{"formula": "SiHF* → SiH* + F* step on the Ni-terminated δ-Ni2Si(100) slab (axes b < a < c)", "xc": "harmonic transition-state theory on RPBE//rev-vdW-DF2", "log₁₀ of the forward rate constant k_f (s⁻¹) at 200 °C": -2.4, "log₁₀ of the forward rate constant k_f (s⁻¹) at 300 °C": 0.2, "log₁₀ of the forward rate constant k_f (s⁻¹) at 400 °C": 2.1, "log10 of the reverse reaction rate per site in s⁻¹ at unit coverages and 300 °C": 5.2}
{"formula": "H-transfer step from adsorbed CH3NHC to the Rh(111) surface, CH3NHC* → CH3NC* + H*", "xc": "harmonic transition-state theory on rev-vdW-DF2", "remark": "this method missed its lab check on barriers", "log₁₀ of the forward rate constant k_f (s⁻¹) at 200 °C": 0.8, "log₁₀ of the forward rate constant k_f (s⁻¹) at 300 °C": 2.9, "log₁₀ of the forward rate constant k_f (s⁻¹) at 400 °C": 4.4, "log10 of the reverse reaction rate per site in s⁻¹ at unit coverages and 300 °C": 3.7}
{"formula": "reaction Mo((CH3)3CN)(NH2)* → Mo((CH3)3CN)* + NH2* on Mo/N-terminated β-Mo2N(001)", "xc": "harmonic transition-state theory on r2SCAN+rVV10//rev-vdW-DF2", "remark": "the same calculation in rev-vdW-DF2 missed its lab check on barriers; the program warned about an electronic state", "log₁₀ of the forward rate constant k_f (s⁻¹) at 200 °C": -2.1, "log₁₀ of the forward rate constant k_f (s⁻¹) at 300 °C": 0.6, "log₁₀ of the forward rate constant k_f (s⁻¹) at 400 °C": 2.5, "log10 of the reverse reaction rate per site in s⁻¹ at unit coverages and 300 °C": 11.4}
{"formula": "elementary step cyclo[CH2CH2CHCHCH]* → CpH* + H* over Mo(110)", "xc": "harmonic transition-state theory on r2SCAN+rVV10//rev-vdW-DF2", "remark": "the same calculation in rev-vdW-DF2 missed its lab check on barriers", "log₁₀ of the forward rate constant k_f (s⁻¹) at 200 °C": 12.1, "log₁₀ of the forward rate constant k_f (s⁻¹) at 300 °C": 12.2, "log₁₀ of the forward rate constant k_f (s⁻¹) at 400 °C": 12.3, "log10 of the reverse reaction rate per site in s⁻¹ at unit coverages and 300 °C": 5.6}
{"formula": "the reaction N(CH3)2* → CH3NCH2* + H* on Ru(0001)", "xc": "harmonic transition-state theory on r2SCAN+rVV10//rev-vdW-DF2", "remark": "the same calculation in rev-vdW-DF2 missed its lab check on barriers", "log₁₀ of the forward rate constant k_f (s⁻¹) at 200 °C": 9.4, "log₁₀ of the forward rate constant k_f (s⁻¹) at 300 °C": 10.0, "log₁₀ of the forward rate constant k_f (s⁻¹) at 400 °C": 10.5, "log10 of the reverse reaction rate per site in s⁻¹ at unit coverages and 300 °C": 6.0}
{"formula": "reaction AlH3I(a) → AlH3(a) + I(a) on Al-terminated γ-TiAl(110)", "xc": "harmonic transition-state theory on optB88-vdW//rev-vdW-DF2", "remark": "the same calculation in rev-vdW-DF2 missed its lab check on barriers; a bond is so stretched that an adsorbate may be little more than its pieces", "log₁₀ of the forward rate constant k_f (s⁻¹) at 200 °C": 7.2, "log₁₀ of the forward rate constant k_f (s⁻¹) at 300 °C": 8.2, "log₁₀ of the forward rate constant k_f (s⁻¹) at 400 °C": 8.9}
{"formula": "reaction AlCpCl* → Al(Cp)* + Cl* on Al/Co-terminated CoAl(110)", "xc": "harmonic transition-state theory on r2SCAN+rVV10//rev-vdW-DF2", "remark": "the same calculation in rev-vdW-DF2 missed its lab check on barriers; the slab's lower magnetic state isn't used", "log₁₀ of the forward rate constant k_f (s⁻¹) at 200 °C": 2.7, "log₁₀ of the forward rate constant k_f (s⁻¹) at 300 °C": 4.4, "log₁₀ of the forward rate constant k_f (s⁻¹) at 400 °C": 5.6, "log10 of the reverse reaction rate per site in s⁻¹ at unit coverages and 300 °C": 7.3}
{"formula": "the reaction NiCl2* + SiI3* → NiCl* + SiClI3* on Si-terminated NiSi2(111)", "xc": "harmonic transition-state theory on optB88-vdW//rev-vdW-DF2", "remark": "the same calculation in rev-vdW-DF2 missed its lab check on barriers; only an estimate, as no saddle converged", "log10 k_fwd (s⁻¹ per site, unit coverages) at 200 °C": 7.8, "log10 k_fwd (s⁻¹ per site, unit coverages) at 300 °C": 8.7, "log10 k_fwd (s⁻¹ per site, unit coverages) at 400 °C": 9.3, "log10 of the reverse reaction rate per site in s⁻¹ at unit coverages and 300 °C": 13.1}
{"formula": "decomposition of surface-bound Ru(C2H4)F4 to surface-bound RuF4 and C2H4 on aluminum-terminated RuAl(100)", "xc": "harmonic transition-state theory on optB88-vdW//rev-vdW-DF2", "remark": "the same calculation in rev-vdW-DF2 missed its lab check on barriers; only an estimate, as no saddle converged", "log₁₀ of the forward rate constant k_f (s⁻¹) at 200 °C": 4.8, "log₁₀ of the forward rate constant k_f (s⁻¹) at 300 °C": 6.6, "log₁₀ of the forward rate constant k_f (s⁻¹) at 400 °C": 7.9, "log10 of the reverse reaction rate per site in s⁻¹ at unit coverages and 300 °C": 8.0}
{"formula": "SiCl3I(ads) → SiCl2I(ads) + Cl(ads) on Si-terminated RhSi(011) (MnP type, axes b < a < c)", "xc": "harmonic transition-state theory on RPBE//rev-vdW-DF2", "remark": "further bonds break past the saddle; the reactant is unbound in this method, so this means little", "log₁₀ of the forward rate constant k_f (s⁻¹) at 200 °C": 8.3, "log₁₀ of the forward rate constant k_f (s⁻¹) at 300 °C": 9.1, "log₁₀ of the forward rate constant k_f (s⁻¹) at 400 °C": 9.6}
{"formula": "BBB(ads) → B2(ads) + B(ads) on Al-terminated Al3Ti(110)", "xc": "harmonic transition-state theory on optB88-vdW//rev-vdW-DF2", "remark": "the same calculation in rev-vdW-DF2 missed its lab check on barriers; the surface itself rearranges; the saddle has no imaginary mode on a rigid slab", "log₁₀ of the forward rate constant k_f (s⁻¹) at 200 °C": -0.3, "log₁₀ of the forward rate constant k_f (s⁻¹) at 300 °C": 2.1, "log₁₀ of the forward rate constant k_f (s⁻¹) at 400 °C": 3.7, "log10 of the reverse reaction rate per site in s⁻¹ at unit coverages and 300 °C": 8.2}
{"formula": "the reaction HBr* → Br* + H* on Si-terminated Mo5Si3(110)", "xc": "harmonic transition-state theory on r2SCAN+rVV10//rev-vdW-DF2", "remark": "the same calculation in rev-vdW-DF2 missed its lab check on barriers; no saddle was found on the path", "log₁₀ of the forward rate constant k_f (s⁻¹) at 200 °C": 12.9, "log₁₀ of the forward rate constant k_f (s⁻¹) at 300 °C": 13.0, "log₁₀ of the forward rate constant k_f (s⁻¹) at 400 °C": 13.1, "log10 of the reverse reaction rate per site in s⁻¹ at unit coverages and 300 °C": -4.5, "common logarithm of the reaction probability per molecule striking the surface from the gas at 300 °C": 0.0}
{"formula": "IrSi(011) surface reaction SiI2OC(CH3)(CHC(CH3)(O)) → SiIOC(CH3)(CHC(CH3)(O)) + I (all species adsorbed, Si termination, axes b < a < c)", "xc": "harmonic transition-state theory on optB88-vdW//rev-vdW-DF2", "remark": "the same calculation in rev-vdW-DF2 missed its lab check on barriers", "log₁₀ of the forward rate constant k_f (s⁻¹) at 200 °C": 11.1, "log₁₀ of the forward rate constant k_f (s⁻¹) at 300 °C": 11.5, "log₁₀ of the forward rate constant k_f (s⁻¹) at 400 °C": 11.7, "log10 of the reverse reaction rate per site in s⁻¹ at unit coverages and 300 °C": 6.0}
{"formula": "surface reaction Sc(CH3)Br2* + H* ⟶ ScBr2* + CH4* on the Al/Sc-terminated Al3Sc(111) slab", "xc": "harmonic transition-state theory on optB88-vdW//rev-vdW-DF2", "remark": "the same calculation in rev-vdW-DF2 missed its lab check on barriers; the saddle is only one stage's, and another may be higher; DFT didn't follow the whole path", "log10 k_fwd (s⁻¹ per site, unit coverages) at 200 °C": 4.0, "log10 k_fwd (s⁻¹ per site, unit coverages) at 300 °C": 5.7, "log10 k_fwd (s⁻¹ per site, unit coverages) at 400 °C": 6.8, "log10 of the reverse reaction rate per site in s⁻¹ at unit coverages and 300 °C": 5.9}
{"formula": "cleavage of iodine from surface-bound SiF2I2, with SiF2I and I both staying adsorbed, on C54-TiSi2(111) terminated by silicon", "xc": "harmonic transition-state theory on optB88-vdW//rev-vdW-DF2", "remark": "the same calculation in rev-vdW-DF2 missed its lab check on barriers", "log₁₀ of the forward rate constant k_f (s⁻¹) at 200 °C": 10.3, "log₁₀ of the forward rate constant k_f (s⁻¹) at 300 °C": 10.7, "log₁₀ of the forward rate constant k_f (s⁻¹) at 400 °C": 11.0, "log10 of the reverse reaction rate per site in s⁻¹ at unit coverages and 300 °C": 1.5, "common logarithm of the reaction probability per molecule striking the surface from the gas at 300 °C": -1.7}
{"formula": "the reaction C2H2* → 2 CH* on Mo/Si-terminated tetragonal MoSi2(110)", "xc": "harmonic transition-state theory on r2SCAN+rVV10//rev-vdW-DF2", "remark": "the same calculation in rev-vdW-DF2 missed its lab check on barriers", "log₁₀ of the forward rate constant k_f (s⁻¹) at 200 °C": -3.8, "log₁₀ of the forward rate constant k_f (s⁻¹) at 300 °C": -0.8, "log₁₀ of the forward rate constant k_f (s⁻¹) at 400 °C": 1.3, "log10 of the reverse reaction rate per site in s⁻¹ at unit coverages and 300 °C": -10.9, "common logarithm of the reaction probability per molecule striking the surface from the gas at 300 °C": 0.0}